Calculated properties

NbCrF6 (P4/mmm, #123) / DFT (PBEsol) / DOS near EF (about ±0.2 eV) 0.759 states/eV per atom / near-EF spin polarization 34.33 % / maximum site-projected spin moment 2.944 μ_B